formula & case & method & electron work function [eV] \\
\hline
EuGe2-type barium disilicide (11-20) surface & 12.2 Å thick film & RPBE & 2.87 \\